Compound, Symmetry, Theory, Result
CuInGeS4, I-4, r2SCAN+rVV10, volume per atom 21.2 Å3/atom
SrCa2SiO5, No. 140, GGA-PBEsol, formation energy per atom -3.08 eV atom⁻¹